Simulation summary

Calculations on CuY₃O₆ (#2) with r2SCAN + spin-orbit coupling (remark: The undoped crystal's own electrons and holes change the coefficient by 10 μV/K or more up to 10¹⁸ per cm³ at 900 K, and the second set's often at heavier doping and lower temperature too. Those values hang on the gap, and on giving electrons and holes the same relaxation time. r2SCAN usually makes a gap too narrow. HSE06 gives these bands a gap of 2.26 eV) yield a n_i(600 K) of 1.2e+16 cm⁻³ and a n_i(900 K) of 8.3e+17 cm⁻³.
With HSE06 + spin-orbit coupling, we obtain for Ag4SnP10 (R3m) a n_i(300 K) of 2.6e+18 cm⁻³, a n_i(600 K) of 7.7e+18 cm⁻³ and a n_i(900 K) of 1.5e+19 cm⁻³.
Calculations on Ba₃Si₂As₄ (#15) with r2SCAN + spin-orbit coupling (remark: The undoped crystal's own electrons and holes change the coefficient by 10 μV/K or more up to 10¹⁹ per cm³ at 900 K, and the second set's often at heavier doping and lower temperature too. Those values hang on the gap, and on giving electrons and holes the same relaxation time. r2SCAN usually makes a gap too narrow. HSE06 gives these bands a gap of 1.32 eV) yield a n_i(600 K) of 7.4e+15 cm⁻³ and a n_i(900 K) of 4.1e+17 cm⁻³.
With r2SCAN + spin-orbit coupling, we obtain for CuScGe (#189) (remark: The undoped crystal's own electrons and holes change the coefficient by 10 μV/K or more up to 10²¹ per cm³ at 300 K, up to 10²¹ at 600 K and up to 10²¹ at 900 K, and the second set's often at heavier doping and lower temperature too. Those values, of which some even have their sign reversed, hang on the overlap, and on giving electrons and holes the same relaxation time. r2SCAN can close a real gap. HSE06 gives these bands no gap) a n_i(300 K) of 6.4e+20 cm⁻³, a n_i(600 K) of 7e+20 cm⁻³ and a n_i(900 K) of 8e+20 cm⁻³.